Calculated properties

HISS predicts that a missing silicon atom near the interface of pseudomorphic Si0.5Ge0.5 on Si(001) (4.8 Å into the Si from interface 1, at a site bonded to 4 Si, Fermi level at the VBM of Si0.5Ge0.5, against Si) (remark: one site in one model; not checked against measurements) has a formation energy, charge state +1 of 4.91 eV, a formation energy, charge state 0 of 4.87 eV, a formation energy, charge state -1 of 5.23 eV and a formation energy, charge state -2 of 5.85 eV.

optB88-vdW//rev-vdW-DF2 gives Ir(CH2CHCHCH2)Cp adsorbed on Ir(111) precovered with 7.4 O per nm² (1.61 nm² cell) (remark: the same calculation in rev-vdW-DF2 missed its lab check on clean surfaces) a formation energy (against Ir(CH2CHCHCH2)Cp(g)) of -1.23 eV and a coverage-induced change in adsorption energy from the clean surface (positive if weaker) of -0.16 eV.

HSE06 predicts that interstitial O in the SiO2/Si(001) interface region (0.4 Å into the Si from interface 1, bonded to 2 Si at charge +2, bonded to 2 Si at charge -2, Fermi level at the VBM of Si, against O2 molecules) (remark: one site in one model; includes a wider rearrangement of the stack; the defect moves or rebonds away from this site; its depth differs with its charge; not checked against measurements) has a formation energy, charge state +2 of -1.03 eV and a formation energy, charge state +1 of -1.13 eV.

HSE06 gives interstitial O near the interface of HfO2/SiO2 on Si(110) (0.0 Å into the amorphous SiO2 from interface 1, the upper (110) face of Si against SiO2, bonded to 2 Si at charge +2, bonded to 2 Si at charge 0, Fermi level at the VBM of Si, against O2 molecules) (remark: one site in one model; not checked against measurements) a formation energy, charge state 0 of -4.05 eV.